Simulation summary

- monoclinic As1 Fe2 Ga1 in P2<sub>1</sub>, no. 4: PET-OMat-S (machine-learned potential) ΔE<sub>f</sub> -0.08 eV per atom
- rhombohedral Cr3 Cu2 S8 Ti1 in R-3m, no. 166: DFT-PBEsol ΔE<sub>f</sub> -0.81 eV per atom
- tetragonal Nb1 W2 in I4/mmm, no. 139: PET-OMAD-S (machine-learned potential) ΔE<sub>f</sub> -0.04 eV per atom
- rhombohedral Ni1 Se2 Zn1 in R-3m, no. 166: DFT (LDA) (remark: doubtful: it includes the strain energy of another functional's geometry) ΔE<sub>f</sub> -0.23 eV per atom
- monoclinic thallium tetrachlorozincate in P2<sub>1</sub>, no. 4: PW91 (remark: doubtful: it includes the strain energy of another functional's geometry) ΔE<sub>f</sub> -1.16 eV per atom
- rhombohedral Bi1 Ge1 Sb1 Se4 in R3m, no. 160, 2D form, 1 ML: DFT (LDA) ΔE<sub>f</sub> -0.26 eV per atom
- monoclinic Al8 Ta1 Ti3 in Cm, no. 8: DFT-PBEsol ΔE<sub>f</sub> -0.39 eV per atom
- trigonal Al3 As1 In3 P3 Sb2 in P31m, no. 157: MACE-MPA-0+D3(BJ) (machine-learned potential) ΔE<sub>f</sub> -0.17 eV per atom
- MoOS in Cmmm: DFT-PBE ΔE<sub>f</sub> -1.07 eV per atom
- monoclinic S2 Se2 Sn1 Ta1 in Pm, no. 6, 2D form, 1 ML: PBE+D3(BJ) ΔE<sub>f</sub> -0.57 eV per atom
- orthorhombic Ni3 Ta1 in Pmmn, no. 59: DFT (LDA) (remark: doubtful: it includes the strain energy of another functional's geometry) ΔE<sub>f</sub> -0.36 eV per atom
- Bi4AsTeSe3Br in Cm: PET-OMat-S+D3(BJ) (machine-learned potential) ΔE<sub>f</sub> -0.28 eV per atom
- orthorhombic Bi1 O7 Sb1 Y2 in Imma, no. 74: SevenNet-l3i5+D3(BJ) (machine-learned potential) ΔE<sub>f</sub> -2.46 eV per atom
- Cd5Hg2ZnSe8 in Cm: optB88-vdW (remark: doubtful: it includes the strain energy of another functional's geometry) ΔE<sub>f</sub> -0.52 eV per atom
- orthorhombic Ni1 Pt1 Si2 in Pmn2<sub>1</sub>, no. 31: DFT-PBE ΔE<sub>f</sub> -0.57 eV per atom
- orthorhombic As1 Ge1 P1 Zn1 in I2<sub>1</sub>2<sub>1</sub>2<sub>1</sub>, no. 24: DFT-PBE ΔE<sub>f</sub> -0.19 eV per atom
- cubic Cu4 O1 S1 in P-43m, no. 215: DFT-r2SCAN ΔE<sub>f</sub> -0.32 eV per atom
- hexagonal Ag1 Co1 in P-6m2, no. 187: DFT-PBE ΔE<sub>f</sub> 0.44 eV per atom
- orthorhombic Ga2 In2 P3 Sb1 in Cmm2, no. 35: PBEsol+D3(BJ)-ATM ΔE<sub>f</sub> -0.14 eV per atom
- monoclinic Ge1 O6 Pb2 Si1 in Cm, no. 8: PBE+D3 (remark: doubtful: it includes the strain energy of another functional's geometry) ΔE<sub>f</sub> -1.51 eV per atom
- trigonal Nb1 O9 Sr3 Ta2 in P-3m1, no. 164: PW91 (remark: doubtful: it includes the strain energy of another functional's geometry) ΔE<sub>f</sub> -2.94 eV per atom
- orthorhombic Pd1 Pt1 Si2 in Pmn2<sub>1</sub>, no. 31: WC (remark: doubtful: it includes the strain energy of another functional's geometry) ΔE<sub>f</sub> -0.65 eV per atom
- rhombohedral Br1 Cl3 Li4 in R-3m, no. 166: DFT-PBEsol ΔE<sub>f</sub> -1.95 eV per atom
- orthorhombic Mo1 Si8 Ta2 W1 in Cmm2, no. 35: DFT-PBE ΔE<sub>f</sub> -0.40 eV per atom